First-principles data

r2SCAN+rVV10//rev-vdW-DF2 gives the reaction Ir(CH2CHCH2)3* → Ir(CH2CHCH2)2(CH2CCH2)* + H* on Ir(111) precovered with 5.0 CH3C per nm² (1.61 nm² cell) (remark: the same calculation in rev-vdW-DF2 missed its lab check on clean surfaces' barriers; the barrier may be too low, as DFT didn't follow the whole path) an activation energy (E$_{a}$) relative to the adsorbed reactant state of 0.36 eV and a transition-state energy relative to the separately adsorbed products of 2.68 eV.
optB88-vdW//rev-vdW-DF2 gives the reaction RuCl2(CO)3* → RuCl(CO)3* + Cl* on Ru(0001) precovered with 3.9 CH3 per nm² (1.02 nm² cell) (remark: the same calculation in rev-vdW-DF2 missed its lab check on clean surfaces' barriers; it may split as it lands) an activation energy (E$_{a}$) relative to the adsorbed reactant state of 0.11 eV.
rev-vdW-DF2 predicts that the reaction Si$_{2}$Cl$_{6}$* → SiCl$_{2}$SiCl$_{3}$* + Cl* on Ni/Si-terminated NiSi(111) precovered with 1.9 (Cp) per nm² (surface cell area 1.54 nm²) (remark: this method missed its lab check on clean surfaces' barriers) has an activation energy (E$_{a}$) relative to the adsorbed reactant state of 0.49 eV and an apparent activation energy relative to the gas-phase reactant of -0.19 eV.
optB88-vdW//rev-vdW-DF2 gives H abstraction from the hfac ligand, Rh(hfac)(CO)$_{2}$* → Rh(CF$_{3}$C(O)CC(CF$_{3}$)O)(CO)$_{2}$* + H*, on B-covered Rh(211) (11.2 nm⁻²) (1.78 nm² cell, hfac: hexafluoroacetylacetonate) (remark: the same calculation in rev-vdW-DF2 missed its lab check on clean surfaces' barriers; the surface itself rearranges) an activation energy (E$_{a}$) relative to the adsorbed reactant state of 1.16 eV and an apparent activation energy relative to the gas-phase reactant of -2.09 eV.
r2SCAN+rVV10//rev-vdW-DF2 gives N(CH$_{3}$)$_{3}$ transfer from adsorbed Al(N(CH$_{3}$)$_{3}$) to the Al-terminated NiAl(100) surface leaving an adsorbed Al atom (remark: the same calculation in rev-vdW-DF2 missed its lab check) an activation energy (E$_{a}$) relative to the adsorbed reactant state of 1.04 eV.
optB88-vdW//rev-vdW-DF2 gives the bond-breaking step MoF$_{6}$* → MoF$_{5}$* + F* on aluminum-precovered molybdenum (110), 14.3 Al nm⁻² (surface cell area 1.12 nm²) (remark: the same calculation in rev-vdW-DF2 missed its lab check on clean surfaces' barriers; an adsorbed state may be short-lived; the saddle is mainly another motion than the bond's breaking) an activation energy (E$_{a}$) relative to the adsorbed reactant state of 0.24 eV.
r2SCAN+rVV10//rev-vdW-DF2 predicts that the reaction Al(Me-amd)I* → Al(Me-amd)* + I* on Al/Cu-terminated η2-CuAl(001) (axes b < c < a) (Me-amd: N,N'-dimethylacetamidinate) (remark: the same calculation in rev-vdW-DF2 missed its lab check; the saddle has no imaginary mode on a rigid slab; the top lies below the separated reactants or products) has an activation energy (E$_{a}$) relative to the adsorbed reactant state of 0.80 eV.
RPBE//rev-vdW-DF2 predicts that the reaction Me-amd* → CH3NC(CH3)NCH2* + H* on Al-terminated Ni2Al3(10-11) (Me-amd: N,N'-dimethylacetamidinate) has an activation energy (E$_{a}$) relative to the adsorbed reactant state of 1.68 eV.